Calculated properties

compound	case	theory	remark	result
amorphous Si₃N₄ surface with 4.3 F atoms and 4.3 NH groups per nm²	reaction Mo(CO)6 → Mo(CO)5* + CO, supercell area 1.16 nm², p_gas = 10 Pa	transition-state theory on rev-vdW-DF2//r²SCAN+rVV10	this method missed its lab check on sticking probabilities; its edge-sharing tetrahedra may be unusually reactive; one patch of a glass that a learned potential made; the slab has a lower form	Arrhenius activation energy of the reaction from the adsorbed state (250 °C) 1.37 eV; log10 of the rate constant of the reaction from the adsorbed state in s⁻¹ (250 °C) -0.1; log10 of the reverse rate constant in s⁻¹ (250 °C) 6.1; log10 of the reaction probability per collision (250 °C) -13.2
clean Cu(111) surface	reaction Hf(MeCp)2Me(OMe) → Hf(MeCp)2(OMe)* + Me* (Hf(MeCp)2Me(OMe) = methoxo(methyl)bis(methylcyclopentadienyl)hafnium) at a full inhibitor layer of butanethiol (bound by BuSH → C4H9S* + ½ H2; 6.1 per nm²), less one molecule per cell,, supercell area 1.48 nm², p_gas = 10 Pa	transition-state theory on rev-vdW-DF2//r²SCAN+rVV10	not checked against measurements; a lower path may exist; a surface atom is drawn up, over an unknown barrier; an unconfirmed saddle; with estimated vibrations	Arrhenius activation energy of the reaction from the adsorbed state (250 °C) 2.96 eV; log10 of the rate constant of the reaction from the adsorbed state in s⁻¹ (250 °C) -17.0; log10 of the forward rate per site in s⁻¹, ignoring the reverse reaction (250 °C) -27.1
amorphous SiO₂ with a methylated surface, used as a model of SiOCH, having 2.8 Si-CH₃ and 1.4 OH per square nanometer	reaction O-H* + SiH4 → O-SiH3* + H2, supercell area 1.45 nm², p_gas = 10 Pa	transition-state theory on ωB97M-V//r²SCAN+rVV10	r2SCAN+rVV10 missed its lab check on sticking probabilities; one patch of a glass that a learned potential made; the slab may have a lower form	Arrhenius activation energy of the reaction from the adsorbed state (250 °C) 1.67 eV; log10 of the rate constant of the reaction from the adsorbed state in s⁻¹ (250 °C) -4.7; log10 of the reverse rate constant in s⁻¹ (250 °C) -13.9; log10 of the reaction probability per collision (250 °C) -16.5
bare TiN(100) slab	reaction [C2F3O2]* + MoO2Cl2 → Cl* + [C2F3O2]MoO2Cl* at a full inhibitor layer of CF3COOH (bound by CF3COOH → C2O2F3* + ½ H2; 5.6 per nm²), less one molecule per cell,, supercell area 1.78 nm², p_gas = 10 Pa	transition-state theory on rev-vdW-DF2//r²SCAN+rVV10	not checked against measurements; an unconfirmed saddle; with estimated vibrations	Arrhenius activation energy of the reaction from the adsorbed state (400 °C) 3.00 eV; log10 of the rate constant of the reaction from the adsorbed state in s⁻¹ (400 °C) -9.3; log10 of the reverse rate constant in s⁻¹ (400 °C) 7.3; log10 of the forward rate per site in s⁻¹, ignoring the reverse reaction (400 °C) -15.0
m-ZrO₂(-111) hydroxylated with 4.5 bridging OH nm⁻²	reaction [C4H11O3P]* + Ru(tmm)(CO)3 → [C4H11O3P]Ru(tmm)(CO)2* + CO (Ru(tmm)(CO)3 = tricarbonyl(trimethylenemethane)ruthenium) at a full inhibitor layer of butylphosphonic acid (bound by BuPO3H2 + OH* → PC4H10O3* + H2O; 4.5 per nm²), supercell area 1.33 nm², p_gas = 10 Pa	transition-state theory on r²SCAN+rVV10	not checked against measurements; an unconfirmed saddle; the reference layer relaxed to a lower form; with estimated vibrations	Arrhenius activation energy of the reaction from the adsorbed state (250 °C) 2.07 eV; log10 of the prefactor of the reaction from the adsorbed state in s⁻¹ (250 °C) 13.2; log10 of the rate constant of the reaction from the adsorbed state in s⁻¹ (250 °C) -6.8; log10 of the reverse rate constant in s⁻¹ (250 °C) 9.7; log10 of the reaction probability per collision (250 °C) -21.5
clean W(110) surface	reaction Hf(NMe2)4 → C8H23HfN4* + H* (by C-H scission; Hf(NMe2)4 = tetrakis(dimethylamido)hafnium) at a full inhibitor layer of butyl(dimethylamino)dimethylsilane (bound by SiMe2(nBu)(NMe2) → SiC8H20N* + ½ H2; 2.0 per nm²), supercell area 1.48 nm², p_gas = 10 Pa	transition-state theory on r²SCAN+rVV10	not checked against measurements; an unconfirmed saddle; the inhibitors move aside, over an unknown barrier; with estimated vibrations	Arrhenius activation energy of the reaction from the adsorbed state (250 °C) 1.30 eV; log10 of the prefactor of the reaction from the adsorbed state in s⁻¹ (250 °C) 8.5; log10 of the rate constant of the reaction from the adsorbed state in s⁻¹ (250 °C) -4.0; log10 of the reverse rate constant in s⁻¹ (250 °C) 6.6; log10 of the reaction probability per collision (250 °C) -15.4
bare Ru(0001)	reaction HfCp(NMe2)3 → C11H22HfN3* + H* (by C-H scission; HfCp(NMe2)3 = (cyclopentadienyl)tris(dimethylamido)hafnium) at a full inhibitor layer of 2,2,6,6-tetramethyl-3,5-heptanedione (enol) (bound by Hthd → C11H19O2* + ½ H2; 1.9 per nm²), less one molecule per cell,, 1.57 nm² cell, gas at 10 Pa	transition-state theory on r²SCAN+rVV10	not checked against measurements; the inhibitors move aside, over an unknown barrier; with estimated vibrations	Arrhenius activation energy of the reaction from the adsorbed state (250 °C) 0.78 eV; log10 of the prefactor of the reaction from the adsorbed state in s⁻¹ (250 °C) 13.1; log10 of the rate constant of the reaction from the adsorbed state in s⁻¹ (250 °C) 5.6; log10 of the reverse rate constant in s⁻¹ (250 °C) 2.9; log10 of the reaction probability per collision (250 °C) 0.0
clean Mo(110) surface	reaction Ta(NtBu)(NMe2)3 → C10H26N4Ta* + H* (by C-H scission; Ta(NtBu)(NMe2)3 = (tert-butylimido)tris(dimethylamido)tantalum), supercell area 1.12 nm², p_gas = 10 Pa	transition-state theory on optB88-vdW//r²SCAN+rVV10	r2SCAN+rVV10 missed its lab check on sticking probabilities; crowded by its periodic images; with estimated vibrations	Arrhenius activation energy of the reaction from the adsorbed state (250 °C) 0.78 eV; log10 of the rate constant of the reaction from the adsorbed state in s⁻¹ (250 °C) 5.8; log10 of the reverse rate constant in s⁻¹ (250 °C) -0.6; log10 of the reaction probability per collision (250 °C) 0.0